Calculated properties

Formula, Space group, Functional, Result
tetragonal intermetallic Ta5Nb4Mo, P4/mmm, r²SCAN, G 50.2 GPa; Young's modulus 139 GPa; Poisson's ratio 0.38; density ρ 12.8 g/cm^3; modulus of hydrostatic compression 197 GPa; AU 0.20
Ti4AuZn, P4/mmm, r²SCAN, G 62.0 GPa; Young's modulus 161 GPa; Poisson's ratio 0.30; density ρ 7.61 g/cm^3; modulus of hydrostatic compression 134 GPa; AU 2.8
tetragonal MnNi2AgN (manganese nickel silver nitride), P4/mmm, r²SCAN, magnetization M 0.00 μB per atom
orthorhombic intermetallic RuIrZn6, Pmm2, r²SCAN, DOS at EF with SOC 0.29 per eV per atom; E_coh with spin-orbit coupling 2.86 eV per atom
orthorhombic C8H6CdCl2N4, Cmcm, r2SCAN+rVV10, Cd 4d orbital occupancy per atom 10; centroid of the occupied Cd 4d PDOS (E_VBM = 0) -6.37 eV; C 2p orbital occupancy per atom 2.7; centroid of the occupied C 2p PDOS (E_VBM = 0) -5.14 eV; N 2p orbital occupancy per atom 3.3; centroid of the occupied N 2p PDOS (E_VBM = 0) -4.07 eV
HfAgIn2, P4/mmm, r²SCAN, stiffness coefficient c11 147 GPa; stiffness coefficient c12 77.6 GPa; stiffness coefficient c13 74.2 GPa; stiffness coefficient c33 156 GPa; stiffness coefficient c44 55.5 GPa; stiffness coefficient c66 55.6 GPa
tetragonal intermetallic HfTi2Ir3, P4/mmm, r²SCAN, stiffness coefficient c11 358 GPa; stiffness coefficient c12 163 GPa; stiffness coefficient c13 182 GPa; stiffness coefficient c33 369 GPa; stiffness coefficient c44 83.8 GPa; stiffness coefficient c66 77.6 GPa
monoclinic RbAcPdO3 (rubidium actinium palladium oxide), C2/m, r²SCAN, CBM effective mass 0.47 m_e
trigonal CsLiPtCl6 (cesium lithium platinum chloride), P312, r2SCAN+rVV10, in-plane (ab) electron effective mass 7.5 m_e; me*[001] 9.6 m_e
tetragonal intermetallic Sc12NiIn3, P4/mmm, r²SCAN, magnetization M 0.32 μB per atom
orthorhombic ZrInCuTeSe2, Cmcm, r2SCAN+rVV10, ΔEf -0.82 eV per atom
triclinic Mg3V5O16B4, P1, r2SCAN+U, stiffness coefficient c44 106 GPa; stiffness coefficient c55 48.9 GPa; stiffness coefficient c66 56.0 GPa; stiffness coefficient c14 -4.3 GPa; stiffness coefficient c15 0.8 GPa; stiffness coefficient c16 -1.8 GPa
orthorhombic Ni6Ca3Sb4As2, Immm, r²SCAN, reflectivity at 450 nm 35 %; reflectivity at 550 nm 49 %; reflectivity at 633 nm 50 %; reflectivity at 650 nm 50 %
monoclinic KLiSnAs2 (potassium lithium tin arsenide), C2/m, r2SCAN+rVV10, CBM effective mass 0.13 m_e
monoclinic CaNb2O21P6, C2/m, r²SCAN, "pressure derivative of the band gap 28.0 meV/GPa; computed dE_g/d ln V -1.57 eV; computed direct band gap deformation potential ∂Eg,dir/∂ln V -1.57 eV; modulus of hydrostatic compression 56.1 GPa"
MnZn2H5, Imm2, r²SCAN, average Bader volume per Mn atom 9.7 Å³; average Bader volume per Zn atom 12.2 Å³; average Bader volume per H atom 5.9 Å³
triclinic Ag2PdGaF6 (silver palladium gallium fluoride), P-1, r²SCAN, principal EFG component Vzz at the Ag site -4.83 ×10²¹ V/m²; silver electric field gradient (EFG) asymmetry parameter 0.66; principal EFG component Vzz at the Ga site -3.73 ×10²¹ V/m²; gallium electric field gradient (EFG) asymmetry parameter 0.82; modulus of the gallium nuclear quadrupole coupling e²Qq/h 15.4 MHz; highest Ga NQR frequency 8.54 MHz
triclinic La3U2O10 (lanthanum uranium oxide), P1, r2SCAN+U, ⟨q_Bader⟩(La) 2.17 e; ⟨q_Bader⟩(U) 2.94 e; ⟨q_Bader⟩(O) -1.24 e
orthorhombic Y4GeSi3, Pmm2, r²SCAN, Si 3p orbital occupancy per atom 2.9; centre of gravity of the occupied Si 3p states with respect to the Fermi energy -2.98 eV
tetragonal UCs2Se2Br2, I4/mmm, r2SCAN+rVV10, electron DOS effective mass 3.4 m_e; NC (300 K) 1.6e+20 per cm³; energy of the next same-spin conduction band above the lowest conduction band 0.23 eV; effective mass (holes) 13 m_e; density of states effective mass of holes 9.4 m_e; effective valence band density of states (300 K) 7.2e+20 per cm³
Y2RuPd, P4/mmm, r²SCAN, first-neighbor distance r(Y–Ru) 2.94 Å; first-neighbor distance r(Y–Pd) 3.03 Å
orthorhombic Ca4Mn2Al2O11 (calcium manganese aluminum oxide), Fmmm, r2SCAN+U, G 87.5 GPa; Young's modulus 223 GPa; Poisson's ratio 0.28; density ρ 4.02 g/cm^3; modulus of hydrostatic compression 165 GPa; AU 0.12
hexagonal CaNbGe3 (calcium niobium germanide), P63/mmc, r²SCAN, nearest-neighbour spacing d(Ge–Ge) 2.52 Å; first-neighbor distance r(Nb–Ge) 2.64 Å; first-neighbor distance r(Ca–Ge) 3.17 Å
monoclinic PtGe (platinum germanide), C2/m, r²SCAN, ⟨ε2^inter⟩ (800–2500 nm) 26